a shorted FeCAP made of (001)-oriented Pca21 Hf<sub>0.5</sub>Zr<sub>0.5</sub>O<sub>2</sub> and Rh(110) electrodes (8 cation planes thick, ordered alloy, fcc Rh strained to fit the film, abrupt single-domain model, polarization counted from cubic fluorite, at the interface that the polarization points toward) was studied in r²SCAN+rVV10 (remark: not checked against measurements), where its 2D density of Hf(film)···Rh(electrode) close contacts equals 11.4 per nm², its shortest contact distance between film Hf and electrode Rh atoms equals 2.62 Å and its average Hf(film)–Rh(electrode) contact distance equals 3.04 Å.